{"formula": "LiZnBO3", "sg": "P-1", "case": "Ga substituting for B (site 2 of 2), 1 in 8", "xc": "optB88-vdW", "remark": "doubtful: it includes the strain energy of another functional's geometry", "ΔE_sub [eV]": 3.2}
{"formula": "Hf3Zr3GaBi2", "sg": "P-62m", "case": "(10-10) surface, 19.7 Å film", "xc": "DFT-PBEsol", "DOS near E_F (about ±0.2 eV) [states/eV per atom]": 0.768}
{"formula": "Fe₆Co₂PdPtNi₆", "sg": "Fmm2", "xc": "DFT-r2SCAN", "magnetic moment [μ_B/atom]": 1.6}
{"formula": "V₂AlN", "sg": "P6₃/mmc", "case": "(112̄0) surface plane, film thickness 7.1 Å", "xc": "DFT-HSE06", "calculated E_gap [eV]": 0.0}
{"formula": "NaIBr₃", "sg": "P1̄", "xc": "DFT-r2SCAN", "calculated E_gap [eV]": 1.9}
{"formula": "Zr₂TiSe₃Te₃", "sg": "Cm", "case": "sheet, layer count 2", "xc": "rVV10", "calculated E_gap [eV]": 0.0}
{"formula": "Li₂MnBr₂Cl₂", "sg": "Pmm2", "xc": "MACE-MPA-0 (machine-learned potential)", "Hill shear modulus [GPa]": 10.91, "Hill-averaged Young's modulus [GPa]": 27.98, "isotropic Poisson ratio (VRH)": 0.282, "longitudinal wave speed c_L in a polycrystal [km/s]": 3.391, "polycrystalline shear wave velocity [km/s]": 1.869, "Θ_D (elastic) [K]": 218.9}
{"formula": "In3AlSb4", "sg": "Pm", "case": "neutral In-on-Al antisite, 32-atom cell, from the pure elements", "xc": "DFT-HSE06", "remark": "doubtful: it includes the strain energy of another functional's geometry", "defect formation energy [eV]": 0.0}
{"formula": "Mg3Cd3Se4Te2", "sg": "P1", "case": "neutral Mg vacancy (site 1 of 3), 24-atom cell", "xc": "vdW-DF2", "remark": "doubtful: the moment doesn't fit the electron count, so bands are partly filled on this k-mesh", "net spin magnetisation per cell [Bohr magnetons]": 1.332, "maximum local spin moment [Bohr magnetons]": 0.346}
{"formula": "SnGe₂Se₂Te", "sg": "Cmc2₁", "case": "(1 1 0) surface plane, film thickness 11.4 Å", "xc": "DFT-r2SCAN", "surface energy per unit area [J/m2]": 0.1}
{"formula": "In2PAs", "sg": "Pmc21", "xc": "DFT-r2SCAN", "lattice parameter a [Å]": 4.236, "unit-cell parameter b [Å]": 7.341, "lattice parameter c [Å]": 6.960}
{"formula": "InGa₆P₇", "sg": "R3m", "case": "neutral vacant Ga site (Va(Ga)) (site 6 of 6), 42-atom supercell, referenced to the pure elements", "xc": "r²SCAN+D4", "remark": "doubtful: it includes the strain energy of another functional's geometry", "defect formation energy [eV]": 4.8}